At the level of a mean-field microkinetic model on RPBE//rev-vdW-DF2 (worse than guessing on published processes), thermal ALD of Cu on Cu(111) from Cu(hfac)2, then SiH4 (doses: 10 Pa for 2 s then 100 Pa for 10 s, with 5 s purges, hfac: hexafluoroacetylacetonate) (remark: this model missed its lab check; the precursor already loosens a ligand as it lands; the model has no sink for the precursor's carbon, so any that stays limits growth; no growth of Cu, with solid Si favoured; that may be false, as this functional puts deposition too far uphill) shows a net Cu gain per ALD cycle at a substrate temperature of 200 °C of 0.00 atoms/nm², a net Cu gain per ALD cycle at a substrate temperature of 300 °C of 0.00 atoms/nm² and a net Cu gain per ALD cycle at a substrate temperature of 400 °C of 0.00 atoms/nm².